Simulation summary

Ba(BrO3)2 in No. 15, hole transport | r2SCAN+SOC (remark: The holes are so heavy that they may hop rather than move in bands, which the calculation assumes) | 300 K Seebeck coefficient when doped to 1e+18 carriers per cubic centimeter 776 μV/K | 300 K Seebeck coefficient when doped to 1e+19 carriers per cubic centimeter 578 μV/K | 300 K Seebeck coefficient when doped to 1e+20 carriers per cubic centimeter 380 μV/K | 300 K Seebeck coefficient when doped to 1e+21 carriers per cubic centimeter 183 μV/K
Ba3SrCa2W2O12 in P1, holes | HSE06+SOC | 300 K Seebeck coefficient when doped to 1e+18 carriers per cubic centimeter 758 μV/K | 300 K Seebeck coefficient when doped to 1e+19 carriers per cubic centimeter 559 μV/K | 300 K Seebeck coefficient when doped to 1e+20 carriers per cubic centimeter 361 μV/K | 300 K Seebeck coefficient when doped to 1e+21 carriers per cubic centimeter 163 μV/K
AgAlTe2 in No. 122, electron carriers | HSE06+SOC | 300 K Seebeck coefficient when doped to 1e+18 carriers per cubic centimeter -248 μV/K | 300 K Seebeck coefficient when doped to 1e+19 carriers per cubic centimeter -90 μV/K | 300 K Seebeck coefficient when doped to 1e+20 carriers per cubic centimeter -27 μV/K
α-AgSbS2 in No. 15, hole transport | r2SCAN+SOC | 300 K Seebeck coefficient when doped to 1e+18 carriers per cubic centimeter 644 μV/K | 300 K Seebeck coefficient when doped to 1e+19 carriers per cubic centimeter 447 μV/K | 300 K Seebeck coefficient when doped to 1e+20 carriers per cubic centimeter 258 μV/K | 300 K Seebeck coefficient when doped to 1e+21 carriers per cubic centimeter 104 μV/K
BaYAuTe2Se in No. 63, hole transport | HSE06+SOC | 300 K Seebeck coefficient when doped to 1e+18 carriers per cubic centimeter 358 μV/K | 300 K Seebeck coefficient when doped to 1e+19 carriers per cubic centimeter 176 μV/K | 300 K Seebeck coefficient when doped to 1e+20 carriers per cubic centimeter 66 μV/K | 300 K Seebeck coefficient when doped to 1e+21 carriers per cubic centimeter 23 μV/K
CoAuSe2 in R-3m, holes | r2SCAN+SOC (remark: The undoped crystal's own electrons and holes change the coefficient by 10 μV/K or more up to 10²⁰ per cm³ at 300 K, up to 10²⁰ at 600 K and up to 10²¹ at 900 K, and the second set's often at heavier doping and lower temperature too. Those values, of which some even have their sign reversed, hang on the overlap, and on giving electrons and holes the same relaxation time. r2SCAN can close a real gap. HSE06 gives these bands a gap of 0.36 eV) | 300 K Seebeck coefficient when doped to 1e+18 carriers per cubic centimeter -67 μV/K | 300 K Seebeck coefficient when doped to 1e+19 carriers per cubic centimeter -65 μV/K | 300 K Seebeck coefficient when doped to 1e+20 carriers per cubic centimeter -37 μV/K | 300 K Seebeck coefficient when doped to 1e+21 carriers per cubic centimeter 33 μV/K
CuPSe4 in No. 15, hole transport | r2SCAN+SOC (remark: The undoped crystal's own electrons and holes change the coefficient by 10 μV/K or more up to 10¹⁸ per cm³ at 600 K and up to 10²⁰ at 900 K, and the second set's often at heavier doping and lower temperature too. Those values, of which some even have their sign reversed, hang on the gap, and on giving electrons and holes the same relaxation time. r2SCAN usually makes a gap too narrow. HSE06 gives these bands a gap of 1.24 eV) | 300 K Seebeck coefficient when doped to 1e+18 carriers per cubic centimeter 668 μV/K | 300 K Seebeck coefficient when doped to 1e+19 carriers per cubic centimeter 470 μV/K | 300 K Seebeck coefficient when doped to 1e+20 carriers per cubic centimeter 278 μV/K | 300 K Seebeck coefficient when doped to 1e+21 carriers per cubic centimeter 108 μV/K
BiGeTe3 in No. 12, hole transport | HSE06+SOC | 300 K Seebeck coefficient when doped to 1e+18 carriers per cubic centimeter 0 μV/K | 300 K Seebeck coefficient when doped to 1e+19 carriers per cubic centimeter 36 μV/K | 300 K Seebeck coefficient when doped to 1e+20 carriers per cubic centimeter 123 μV/K | 300 K Seebeck coefficient when doped to 1e+21 carriers per cubic centimeter 30 μV/K
Ag2Al2Se3S in No. 5, electron carriers | r2SCAN+SOC | 300 K Seebeck coefficient when doped to 1e+18 carriers per cubic centimeter -280 μV/K | 300 K Seebeck coefficient when doped to 1e+19 carriers per cubic centimeter -111 μV/K | 300 K Seebeck coefficient when doped to 1e+20 carriers per cubic centimeter -29 μV/K
CdGaAsS in No. 160, electron carriers | r2SCAN+SOC | 300 K Seebeck coefficient when doped to 1e+18 carriers per cubic centimeter -178 μV/K | 300 K Seebeck coefficient when doped to 1e+19 carriers per cubic centimeter -56 μV/K
Tl2HgSnTe4 in No. 121, hole transport | HSE06+SOC | 300 K Seebeck coefficient when doped to 1e+18 carriers per cubic centimeter 395 μV/K | 300 K Seebeck coefficient when doped to 1e+19 carriers per cubic centimeter 205 μV/K | 300 K Seebeck coefficient when doped to 1e+20 carriers per cubic centimeter 62 μV/K | 300 K Seebeck coefficient when doped to 1e+21 carriers per cubic centimeter 32 μV/K
Ca3BiP in No. 62, hole transport | HSE06+SOC | 300 K Seebeck coefficient when doped to 1e+18 carriers per cubic centimeter 377 μV/K | 300 K Seebeck coefficient when doped to 1e+19 carriers per cubic centimeter 199 μV/K | 300 K Seebeck coefficient when doped to 1e+20 carriers per cubic centimeter 95 μV/K | 300 K Seebeck coefficient when doped to 1e+21 carriers per cubic centimeter 25 μV/K
Hg2ZnS3 in No. 156, hole transport | HSE06+SOC | 300 K Seebeck coefficient when doped to 1e+18 carriers per cubic centimeter 549 μV/K | 300 K Seebeck coefficient when doped to 1e+19 carriers per cubic centimeter 352 μV/K | 300 K Seebeck coefficient when doped to 1e+20 carriers per cubic centimeter 166 μV/K | 300 K Seebeck coefficient when doped to 1e+21 carriers per cubic centimeter 38 μV/K
AlRhF6 in No. 148, hole transport | r2SCAN+SOC (remark: The holes are so heavy that they may hop rather than move in bands, which the calculation assumes) | 300 K Seebeck coefficient when doped to 1e+18 carriers per cubic centimeter 853 μV/K | 300 K Seebeck coefficient when doped to 1e+19 carriers per cubic centimeter 654 μV/K | 300 K Seebeck coefficient when doped to 1e+20 carriers per cubic centimeter 456 μV/K | 300 K Seebeck coefficient when doped to 1e+21 carriers per cubic centimeter 255 μV/K
BaTaSe3 in P63/mmc, holes | r2SCAN+SOC (remark: The undoped crystal's own electrons and holes change the coefficient by 10 μV/K or more up to 10²¹ per cm³ at 300 K, up to 10²¹ at 600 K and up to 10²¹ at 900 K, and the second set's often at heavier doping and lower temperature too. Those values, of which some even have their sign reversed, hang on the overlap, and on giving electrons and holes the same relaxation time. r2SCAN can close a real gap) | 300 K Seebeck coefficient when doped to 1e+18 carriers per cubic centimeter 3 μV/K | 300 K Seebeck coefficient when doped to 1e+19 carriers per cubic centimeter 3 μV/K | 300 K Seebeck coefficient when doped to 1e+20 carriers per cubic centimeter 2 μV/K | 300 K Seebeck coefficient when doped to 1e+21 carriers per cubic centimeter -3 μV/K
InOF in No. 70, hole transport | r2SCAN+SOC | 300 K Seebeck coefficient when doped to 1e+18 carriers per cubic centimeter 519 μV/K | 300 K Seebeck coefficient when doped to 1e+19 carriers per cubic centimeter 324 μV/K | 300 K Seebeck coefficient when doped to 1e+20 carriers per cubic centimeter 152 μV/K | 300 K Seebeck coefficient when doped to 1e+21 carriers per cubic centimeter 111 μV/K
Bi2Te2S in P21/m, holes | HSE06+SOC | 300 K Seebeck coefficient when doped to 1e+18 carriers per cubic centimeter -80 μV/K | 300 K Seebeck coefficient when doped to 1e+19 carriers per cubic centimeter 390 μV/K | 300 K Seebeck coefficient when doped to 1e+20 carriers per cubic centimeter 234 μV/K | 300 K Seebeck coefficient when doped to 1e+21 carriers per cubic centimeter 56 μV/K
NaInSe2 in No. 166, hole transport | HSE06+SOC | 300 K Seebeck coefficient when doped to 1e+18 carriers per cubic centimeter 660 μV/K | 300 K Seebeck coefficient when doped to 1e+19 carriers per cubic centimeter 463 μV/K | 300 K Seebeck coefficient when doped to 1e+20 carriers per cubic centimeter 273 μV/K | 300 K Seebeck coefficient when doped to 1e+21 carriers per cubic centimeter 97 μV/K
CdBe2Se3 in No. 43, hole transport | r2SCAN+SOC | 300 K Seebeck coefficient when doped to 1e+18 carriers per cubic centimeter 466 μV/K | 300 K Seebeck coefficient when doped to 1e+19 carriers per cubic centimeter 278 μV/K | 300 K Seebeck coefficient when doped to 1e+20 carriers per cubic centimeter 136 μV/K | 300 K Seebeck coefficient when doped to 1e+21 carriers per cubic centimeter 40 μV/K
Sr3(BO3)P in P63/mmc, holes | r2SCAN+SOC | 300 K Seebeck coefficient when doped to 1e+18 carriers per cubic centimeter 694 μV/K | 300 K Seebeck coefficient when doped to 1e+19 carriers per cubic centimeter 496 μV/K | 300 K Seebeck coefficient when doped to 1e+20 carriers per cubic centimeter 296 μV/K | 300 K Seebeck coefficient when doped to 1e+21 carriers per cubic centimeter 97 μV/K
Sr3In4Pb in Cmcm, holes | HSE06+SOC | 300 K Seebeck coefficient when doped to 1e+18 carriers per cubic centimeter 2 μV/K | 300 K Seebeck coefficient when doped to 1e+19 carriers per cubic centimeter 2 μV/K | 300 K Seebeck coefficient when doped to 1e+20 carriers per cubic centimeter 3 μV/K | 300 K Seebeck coefficient when doped to 1e+21 carriers per cubic centimeter 12 μV/K
Y2ScAlO6 in P21/c, electrons | r2SCAN+SOC | 300 K Seebeck coefficient when doped to 1e+18 carriers per cubic centimeter -542 μV/K | 300 K Seebeck coefficient when doped to 1e+19 carriers per cubic centimeter -346 μV/K | 300 K Seebeck coefficient when doped to 1e+20 carriers per cubic centimeter -164 μV/K | 300 K Seebeck coefficient when doped to 1e+21 carriers per cubic centimeter -42 μV/K
AgZnGaS3 in No. 8, hole transport | HSE06+SOC | 300 K Seebeck coefficient when doped to 1e+18 carriers per cubic centimeter 597 μV/K | 300 K Seebeck coefficient when doped to 1e+19 carriers per cubic centimeter 399 μV/K | 300 K Seebeck coefficient when doped to 1e+20 carriers per cubic centimeter 206 μV/K | 300 K Seebeck coefficient when doped to 1e+21 carriers per cubic centimeter 46 μV/K
Ag5(PO4)Se in No. 129, hole transport | HSE06+SOC | 300 K Seebeck coefficient when doped to 1e+18 carriers per cubic centimeter 562 μV/K | 300 K Seebeck coefficient when doped to 1e+19 carriers per cubic centimeter 365 μV/K | 300 K Seebeck coefficient when doped to 1e+20 carriers per cubic centimeter 180 μV/K | 300 K Seebeck coefficient when doped to 1e+21 carriers per cubic centimeter 64 μV/K
SnC2O4 in No. 15, electron carriers | r2SCAN+SOC (remark: The electrons are so heavy that they may hop rather than move in bands, which the calculation assumes) | 300 K Seebeck coefficient when doped to 1e+18 carriers per cubic centimeter -740 μV/K | 300 K Seebeck coefficient when doped to 1e+19 carriers per cubic centimeter -542 μV/K | 300 K Seebeck coefficient when doped to 1e+20 carriers per cubic centimeter -345 μV/K | 300 K Seebeck coefficient when doped to 1e+21 carriers per cubic centimeter -154 μV/K
Ba2MgMoO6 in Fm-3m, holes | r2SCAN+SOC | 300 K Seebeck coefficient when doped to 1e+18 carriers per cubic centimeter 755 μV/K | 300 K Seebeck coefficient when doped to 1e+19 carriers per cubic centimeter 557 μV/K | 300 K Seebeck coefficient when doped to 1e+20 carriers per cubic centimeter 360 μV/K | 300 K Seebeck coefficient when doped to 1e+21 carriers per cubic centimeter 173 μV/K
Zn2PdO4 in No. 74, hole transport | r2SCAN+SOC (remark: The undoped crystal's own electrons and holes change the coefficient by 10 μV/K or more up to 10¹⁸ per cm³ at 300 K, up to 10²⁰ at 600 K and up to 10²⁰ at 900 K, and the second set's often at heavier doping and lower temperature too. Those values, of which some even have their sign reversed, hang on the gap, and on giving electrons and holes the same relaxation time. r2SCAN usually makes a gap too narrow. HSE06 gives these bands a gap of 1.53 eV) | 300 K Seebeck coefficient when doped to 1e+18 carriers per cubic centimeter 438 μV/K | 300 K Seebeck coefficient when doped to 1e+19 carriers per cubic centimeter 374 μV/K | 300 K Seebeck coefficient when doped to 1e+20 carriers per cubic centimeter 189 μV/K | 300 K Seebeck coefficient when doped to 1e+21 carriers per cubic centimeter 61 μV/K
Ca2NI in No. 194, electron carriers | HSE06+SOC | 300 K Seebeck coefficient when doped to 1e+18 carriers per cubic centimeter -555 μV/K | 300 K Seebeck coefficient when doped to 1e+19 carriers per cubic centimeter -358 μV/K | 300 K Seebeck coefficient when doped to 1e+20 carriers per cubic centimeter -175 μV/K | 300 K Seebeck coefficient when doped to 1e+21 carriers per cubic centimeter -50 μV/K
magnesite (MgCO3) in No. 167, hole transport | HSE06+SOC | 300 K Seebeck coefficient when doped to 1e+18 carriers per cubic centimeter 824 μV/K | 300 K Seebeck coefficient when doped to 1e+19 carriers per cubic centimeter 626 μV/K | 300 K Seebeck coefficient when doped to 1e+20 carriers per cubic centimeter 428 μV/K | 300 K Seebeck coefficient when doped to 1e+21 carriers per cubic centimeter 232 μV/K
rock-salt LuBi, electron carriers | r2SCAN+SOC (remark: The undoped crystal's own electrons and holes change the coefficient by 10 μV/K or more up to 10²¹ per cm³ at 300 K, up to 10²¹ at 600 K and up to 10²¹ at 900 K, and the second set's often at heavier doping and lower temperature too. Those values hang on the overlap, and on giving electrons and holes the same relaxation time. r2SCAN can close a real gap. HSE06 gives these bands no gap) | 300 K Seebeck coefficient when doped to 1e+18 carriers per cubic centimeter -6 μV/K | 300 K Seebeck coefficient when doped to 1e+19 carriers per cubic centimeter -6 μV/K | 300 K Seebeck coefficient when doped to 1e+20 carriers per cubic centimeter -7 μV/K | 300 K Seebeck coefficient when doped to 1e+21 carriers per cubic centimeter -8 μV/K
KMgH3 in Pm-3m, electrons | r2SCAN+SOC | 300 K Seebeck coefficient when doped to 1e+18 carriers per cubic centimeter -365 μV/K | 300 K Seebeck coefficient when doped to 1e+19 carriers per cubic centimeter -179 μV/K | 300 K Seebeck coefficient when doped to 1e+20 carriers per cubic centimeter -52 μV/K
BaSc2S4 in No. 62, electron carriers | HSE06+SOC | 300 K Seebeck coefficient when doped to 1e+18 carriers per cubic centimeter -436 μV/K | 300 K Seebeck coefficient when doped to 1e+19 carriers per cubic centimeter -243 μV/K | 300 K Seebeck coefficient when doped to 1e+20 carriers per cubic centimeter -86 μV/K | 300 K Seebeck coefficient when doped to 1e+21 carriers per cubic centimeter -17 μV/K